Computed values

[HSE06 on r²SCAN+rVV10 geometries] Ti-doped polar orthorhombic ZrO₂ (Pca2₁) with Ti on 12.5% of cation sites, (001) film at 0% biaxial strain, one quasi-random Zr28Ti4O64 cell (remark: not checked against measurements): calculated band gap (counting any defect levels) = 4.61 eV
[HSE06 on r²SCAN+rVV10 geometries] α-PbO2-type TiO2 with 2 In for Ti and 1 O vacancy in 12 formula units, lowest arrangement found, stress-free, space group P1 (remark: not checked against measurements; the α-PbO2-type cell's phonons weren't tested): calculated band gap = 4.26 eV
[r²SCAN+rVV10] wurtzite GaN with Y on 50% of the cation sites, stress-free, one quasi-random Ga24Y24N48 cell (remark: the same calculation in HSE06 missed its lab check): calculated band gap (counting any defect levels) = 2.19 eV
[HSE06 on r²SCAN+rVV10 geometries] polar orthorhombic (Pca21) HfO2 with Ba on 3.12% of the cation sites and compensating vacancies on 1.56% of the O sites, (111) film at +2% biaxial strain, one quasi-random Hf31BaO63 cell (remark: not checked against measurements): calculated band gap (counting any defect levels) = 5.61 eV
[r²SCAN+rVV10] monoclinic HfO₂ in P21/c symmetry with an Si fraction of 6.25% on the cation sites, dopants occupying neighbouring cation planes in turn, the planes normal to c of the polar phase, stress-free, Hf30Si2O64 cell (remark: not checked against measurements): calculated band gap (counting any defect levels) = 4.63 eV
[GGA-PBEsol] zirconium-doped tetragonal HfO₂ (P42/nmc) at 75% cation substitution, dopants stacked in consecutive adjacent cation planes normal to the polar structure's b axis, stress-free, Zr24Hf8O64 cell: calculated band gap (counting any defect levels) = 4.12 eV
[DD-PBE0 on r²SCAN+rVV10 geometries] perovskite-phase CaHfO₃, (001) film at +3% biaxial strain, space group P21/m (remark: not checked against measurements): calculated band gap = 6.51 eV
[HSE06 on r²SCAN+rVV10 geometries] monoclinic P21/c Hf₀.₅Zr₀.₅O₂ with 12.5% of the cation sites substituted by Nb and 3.12% left vacant for charge compensation, stress-free, one quasi-random Zr14Hf13Nb4O64 cell (remark: not checked against measurements): calculated band gap (counting any defect levels) = 4.61 eV